Simulation summary

Calculations on the reaction B-N + H2 → B-H + H-N of one molecule with one B-N bond in amorphous sp²-BN (one representative bond, d(B–N) = 1.46 Å, forming ∠B–N–B = 119° and 129°, attacked B bound to 3 N, leaving N to 3 B) with r2SCAN+rVV10 (remark: this method missed its lab check on reaction energies; the glass is a bond-switching model; the attacked bond doesn't fully break) yield a ΔrE relative to the infinitely separated molecule and glass, negative if exoergic of 0.78 eV.
Calculations on the reaction O-[C3H9Si]* + MoOF4 → O-MoOF3* + [C3H9Si]F at a full inhibitor layer of (dimethylamino)trimethylsilane (bound by SiMe3(NMe2) + H* → SiC3H9* + C2H7N; 2.8 per nm²), less one molecule per cell, on amorphous SiO2 with 4.1 OH per 100 Å² of surface (surface cell area 1.45 nm², p = 10 Pa) with transition-state theory on rev-vdW-DF2//r2SCAN+rVV10 (remark: not checked against measurements; one patch of a glass that a learned potential made; the slab has a lower form; with estimated vibrations) yield a log10 of the surface reaction rate constant relative to the adsorbed state, k in s⁻¹, T = 400 °C of 0.3.
With rev-vdW-DF2, we obtain for the bimolecular surface reaction of MoF5 and BH2 adsorbates to MoF4 and BH2F adsorbates on the (110) face of molybdenum (remark: this method puts whole depositions too far uphill) a ΔE of reaction with adsorbates at infinite separation of -0.36 eV.
With harmonic transition-state theory on RPBE//rev-vdW-DF2, we obtain for the surface reaction Al(CH3)3Cl* + Rh(CO)2* ⟶ Al(CH3)2Cl* + Rh(CH3)(CO)2* on the Al/Rh-terminated RhAl(110) slab (remark: a pose with a barely broken bond is lower) a log10(kf/s⁻¹) at 200 °C, per site at unit coverages of 9.3, a log10(kf/s⁻¹) at 300 °C, per site at unit coverages of 10.1 and a log10(kf/s⁻¹) at 400 °C, per site at unit coverages of 10.7.
Calculations on aminated monoclinic HfO2(001), with 3.8 bridging NH2 and 3.8 bridging OH per nm² (surface unit cell of 1.05 nm²) with r2SCAN+rVV10 yield a highest occupied energy level in the top half of the slab with respect to vacuum of -5.93 eV and a CBM of the slab's upper half vs. vacuum of -1.74 eV.
Calculations on one CH4 molecule in Si40O40N18C10H14 model of amorphous SiOCN with 11 at.% hydrogen (bottleneck of one cell, ring = 7 Si + 2 N + 5 O, d(bottleneck center–nearest atom) = 1.83 Å in the unperturbed host, guest–host d_min = 1.96 Å for H···O) with r2SCAN on r2SCAN+rVV10 geometries (remark: not checked against measurements; the glass is a bond-switching model) yield a permeation activation energy EP (maximum along the most favorable pathway through the glass, measured from the free gas) of 3.31 eV and an energy barrier for diffusion along the easiest path through the glass (highest point minus lowest-energy site) of 3.44 eV.
With ωB97M-V//ωB97X-D3(BJ), we obtain for gaseous chd (name: 1,3-cyclohexadiene) a C 2p character of the vertically ionized orbital of 92 %, a H 1s character of the vertically ionized orbital of 7 % and a r.m.s. radius of the orbital that loses an electron on vertical ionisation of 1.8 Å.
Calculations on a Zn dopant on a Zr site (Zn_Zr) in baddeleyite (zirconium dioxide) (lowest-energy configuration for each charge state) with HSE06 (remark: not checked against measurements) yield a hydrostatic strain-induced shift in formation energy for charge state q = -2 at ΔV/V = -1.5%, with EF at the valence band maximum of 45 meV, a hydrostatic strain-induced shift in formation energy for charge state q = -2 at ΔV/V = +1.5%, with EF at the valence band maximum of -19 meV, a formation energy at -2% (001) biaxial strain relative to the unstrained crystal, charge state -2, Fermi level at the valence band maximum of 197 meV, a formation energy at +2% (001) biaxial strain relative to the unstrained crystal, charge state -2, Fermi level at the valence band maximum of -144 meV, a change in defect formation energy at -1% strain under uniaxial stress along [100], charge state -2, Fermi level at the VBM of 77 meV and a change in defect formation energy at +1% strain under uniaxial stress along [100], charge state -2, Fermi level at the VBM of -77 meV.